compound & case & theory & remark & peak cross-section of the O K-edge absorption (1st of 2 peaks) [Mb] & peak cross-section of the O K-edge absorption (2nd of 2 peaks) [Mb] \\
\hline
amorphous-phase InGaZnO₄ & O atom (neighbours Ga at 1.95 Å (which has 4 O), Zn at 2.04 Å (4 O), Zn at 2.07 Å (5 O), In at 2.10 Å (5 O)), quenched, defect-free, sample ID 1, 1 eV broadening applied, energy calibrant: measured ZnO peak & r2SCAN with half a core hole & not checked against measurements; a learned potential made the glass & 1.01 & 1.23 \\